DFT results

r2SCAN+rVV10 run on otherwise H-covered Si(001)-2×1, reaction AsHC(CH3)3* → AsH2* + CH2C(CH3)2(g) (β-hydride elimination; the group's β H atom goes to the As atom that bore the alkyl) at the two atoms of one dimer (Si-AsHC(CH3)3 and Si-H), 2.36 nm² cell (remark: a structure isn't fully relaxed; the saddle may be that of another motion) finished: d(H–As) at the TS (bond formed) = 3.18 Å, R(C-H) in the transition-state geometry, bond broken = 1.10 Å, TS bond length of the shorter of the two As–C bonds that are cleaved = 3.61 Å, transition-state interatomic distance of the As–C bond broken in the reaction, larger of two values = 3.84 Å, νi(TS), lower bound = 896 cm-1